* In₂SbBi (P4mm), (110) plane strained biaxially by +2.4%: revTPSS (remark: doubtful) density of states within about 0.2 eV of the Fermi level 0.310 states/eV per atom
* rutile TiO2 (P42/mnm): DFT (LDA) (remark: without LO-TO splitting) highest zone-center phonon frequency 816 cm⁻¹ [experiment: highest zone-centre phonon = 826 cm⁻¹ (rutile, single crystal, B2g mode)]